Computed values

Within vdW-DF-cx, Bi2OSe2 (P4/nmm) (at 2 GPa) (remark: doubtful) is found to have a mh* (harmonic average over directions) of 0.241 m0. Within DFT-PBEsol, moganite (SiO2) (C2/c, No. 15) ([100] axis strained uniaxially by +1.5%) (remark: doubtful) is found to have a mh* (harmonic average over directions) of 2.954 m0. Pb3Cd2S5 (I4/mmm, No. 139) (+1.5% equibiaxial strain in (100), other strain components zero) was studied in r²SCAN+rVV10, where its mh* (harmonic average over directions) equals 0.258 m0, its elastic strain energy equals 4.944 meV/atom and its average in-plane stress (tensile positive) equals 2.128 GPa. WMo2S3Se3 (Cm, No. 8) was studied in GFN1-xTB (tight binding) (remark: doubtful: it relaxed to a cell whose proportions differ from the given one's by over 8%), where its mh* (harmonic average over directions) equals 0.989 m0. Within DFT-PBEsol, CsHgAlCl6 (P312) (remark: doubtful) is found to have a mh* (harmonic average over directions) of 5.349 m0. Within TASK, IrBiS (P2_13, No. 198) ([001] axis strained uniaxially by -2.4%) (remark: doubtful) is found to have a mh* (harmonic average over directions) of 0.390 m0. Within DFT (LDA), ordered GaSe0.25S0.75 (Cm, No. 8) is found to have a mh* (harmonic average over directions) of 0.309 m0. Within DFT-r2SCAN, CdIn2GeP4 (I-42m) is found to have a mh* (harmonic average over directions) of 0.201 m0. C12H28NiP2Se4 (P2_1/c, No. 14) (P = 1.5 GPa) was studied in rVV10 (remark: doubtful), where its mh* (harmonic average over directions) equals 9.240 m0. Within DFT-PBEsol, Sc3GaAl3N7 (R3m, No. 160) is found to have a mh* (harmonic average over directions) of 0.640 m0. CdGeCl6 (R-3, No. 148) (cell parameters taken from CdSnCl6) was studied in GLLB-SC, where its mh* (harmonic average over directions) equals 2.100 m0. As2OS2 (P4/nmm) was studied in HISS (remark: doubtful: the gap is so narrow that the bands may be inverted), where its mh* (harmonic average over directions) equals 0.026 m0.